Calculated properties

Q: What does r2SCAN+rVV10 with HSE06 band edges give for Pnma GaO2H(100) on I4/mmm K2HgO2(001), fit 2?
A: The valence band offset of GaO2H with respect to K2HgO2 is -2.50 eV and the conduction band offset of GaO2H with respect to K2HgO2 is -0.260 eV.

Task: estimate the r2SCAN+rVV10 with HSE06 band edges result for LiC(112) (Immm) grown on CdS(110) (F-43m).
Answer: valence band offset of LiC with respect to CdS -1.30 eV and conduction band offset of LiC with respect to CdS 1.24 eV

Q: What does r2SCAN give for W2N3 (space group Cm)?
A: The formation enthalpy is -0.6 eV atom⁻¹.

Task: estimate the r2SCAN+rVV10 with HSE06 band edges result for MgPdF6(11-20) (R-3) grown on TeO3(11-20) (R-3c), fit 4.
Answer: valence band offset of MgPdF6 with respect to TeO3 -0.658 eV and conduction band offset of MgPdF6 with respect to TeO3 0.432 eV

Task: estimate the r2SCAN+rVV10 with HSE06 band edges result for Pca21 Bi2MoO6(110) on R-3m LiCoO2(10-14).
Answer: valence band offset of Bi2MoO6 with respect to LiCoO2 -0.702 eV and conduction band offset of Bi2MoO6 with respect to LiCoO2 -1.91 eV

Task: estimate the r2SCAN+rVV10 with HSE06 band edges result for La2Si2O7(001) (P2_1/c) grown on GeS(100) (Pnma).
Answer: valence band offset of La2Si2O7 with respect to GeS -2.49 eV and conduction band offset of La2Si2O7 with respect to GeS 2.77 eV

Task: estimate the r2SCAN+rVV10 with HSE06 band edges result for Pm-3n W(110) on P-3m1 Ba3MgNb2O9(11-20) (remark: this method failed a lab check: a barrier's change between two metals on one substrate).
Answer: electron barrier height 0.327 eV and hole barrier height 3.93 eV

Task: estimate the r2SCAN result for a (111)-oriented BaTaO3 surface (space group Pm-3m).
Answer: WF 2.4 eV